First-principles data

Calculations on tetragonal Ag₃Mg₂F₇ (I4/mmm) with DFT-r2SCAN yield a static dielectric constant of 16.2.

Calculations on wurtzite BAs (P63mc) with DFT-r2SCAN yield a static dielectric constant of 9.2.

Calculations on monoclinic Al(SO₄)(OH) (C2/c) with DFT-r2SCAN yield a static dielectric constant of 6.7.

Calculations on monoclinic ZnNiSi₂O₆ (C2/c) with r2SCAN+U and HSE06 yield a static dielectric constant of 7.1.